Calculated properties

Crystal; Space group; System; Method; Remark; Result
Ga₂AlAs₃; P3m1; P = 4 GPa; MGGAC; -; theoretical E_g (direct) 2.591 eV
RuIn₃; P4₂/mnm; under +1.2% shear between [001] and [110]; DFT-PBEsol; -; lowest optical-branch frequency at the BZ center (negative for an imaginary mode) 47.68 1/cm
Mg₂Ag₂Ga₂SeS₅; P1; -; optPBE-vdW; -; E_f -0.90 eV/atom
BaLaNi₂Bi₂; P3̄m1; -; revTPSS; doubtful: it includes the strain energy of another functional's geometry; E_f -0.51 eV/atom